First-principles data

Task: estimate the SevenNet-0 (machine-learned potential) result for KMgZnBO3Br2 (R3).
Answer: KZn2BO3Br2–KMg2BO3Br2 mixing energy (R32 endmembers as reference) 0.923 meV atom⁻¹